{"compound": "an O vacancy with added SH near the interface of amorphous SiO2 on amorphous InGaZnO4", "system": "0.8 Å into the amorphous InGaZnO4 from interface 1", "method": "r2SCAN meta-GGA", "remark": "one site in one model; the passivant doesn't stay bonded at the defect; includes a wider rearrangement of the stack; not checked against measurements", "binding energy of SH at the defect relative to a free SH radical (positive if bound), same charge +1 before and after [eV]": 4.60}
{"compound": "a Si dangling bond (backed by three O) with added SH near the interface of SiO2 on Si0.75Ge0.25(001) strained to Si", "system": "3.6 Å into the amorphous SiO2 from interface 2", "method": "r2SCAN meta-GGA", "remark": "one site in one model; the site was built around H, so may be tight; a lower structure may be missing; its depth differs with its charge; not checked against measurements", "binding energy of SH at the defect relative to a free SH radical (positive if bound), same charge 0 before and after [eV]": 4.07, "binding energy of SH (positive for bound) referenced to the free SH radical, EF at the valence-band maximum of Si0.75Ge0.25 [eV]": 4.07, "energy to remove the bound SH as a free radical, with EF at mid-gap of Si0.75Ge0.25 [eV]": 4.07, "binding energy relative to the gas-phase SH radical (positive when bound), Fermi energy at the CBM of Si0.75Ge0.25 [eV]": 4.07}
{"compound": "As dangling bond (backed by one As, one Ga and one In) with added SH near the interface of Al2O3 on As-terminated In0.5Ga0.5As(001)", "system": "in In0.5Ga0.5As, 1.3 Å from the lower As-terminated In0.5Ga0.5As(001)/Al2O3 interface (no. 2)", "method": "r2SCAN meta-GGA", "remark": "one site in one model; the site was built around H, so may be tight; a lower structure may be missing; the passivant doesn't stay bonded at the defect; the defect moves or rebonds away from this site; its depth differs with its charge; not checked against measurements", "binding energy of SH at the defect relative to a free SH radical (positive if bound), same charge -1 before and after [eV]": 1.39}
{"compound": "near-interface Si dangling bond (Si_3 back-bonds) with added SH, HfO2 on Si(001)", "system": "interface 2 (lower Si(001) face in contact with HfO2), 0.7 Å into the Si", "method": "r2SCAN meta-GGA", "remark": "one site in one model; the site was built around H, so may be tight; a lower structure may be missing; the passivant also bonds to other atoms; a nearby site is lower; a lower state of another sort isn't counted; its depth differs with its charge; not checked against measurements", "binding energy of SH at the defect relative to a free SH radical (positive if bound), same charge 0 before and after [eV]": 3.77, "binding energy of SH (positive for bound) referenced to the free SH radical, EF at the valence-band maximum of Si [eV]": 3.62, "ΔEb (positive if bound) vs. free •SH, EF = (E_VBM + E_CBM)/2 of Si [eV]": 3.24, "passivation energy relative to a free SH radical (positive for binding), EF at the conduction-band edge of Si [eV]": 2.86}
{"compound": "Si dangling bond (backed by two Si and one O) with added SH near the interface of La-doped HfO2/SiO2 on Si(001)", "system": "interface 4 (lower Si(001) face in contact with SiO2), 0.4 Å into the Si", "method": "HSE06 hybrid DFT", "remark": "one site in one model; the site was built around H, so may be tight; a lower structure may be missing; its depth differs with its charge; not checked against measurements", "binding energy of SH at the defect relative to a free SH radical (positive if bound), same charge 0 before and after [eV]": 3.45, "binding energy of SH (positive for bound) referenced to the free SH radical, EF at the valence-band maximum of Si [eV]": 3.20, "ΔEb (positive if bound) vs. free •SH, EF = (E_VBM + E_CBM)/2 of Si [eV]": 3.45, "passivation energy relative to a free SH radical (positive for binding), EF at the conduction-band edge of Si [eV]": 3.45}